Calculated properties

barium strontium vanadium oxide BaSr2V2O8 (#166) by DFT (r2SCAN) → elastic stiffness constant C11 125 GPa, elastic stiffness constant C12 53.3 GPa, elastic stiffness constant C13 62.8 GPa, elastic stiffness constant C33 198 GPa, elastic stiffness constant C44 39.2 GPa, elastic stiffness constant C14 -5.4 GPa
MgV2O2F6 (#1) by r2SCAN+U shifted to the HSE06 gap → RI (long-wavelength limit) 1.63, high-frequency dielectric constant 2.67, real part of the complex refractive index at 589 nm 1.68, double refraction at long wavelengths 0.299, birefringence at a wavelength of 589 nm 0.357, Vd 18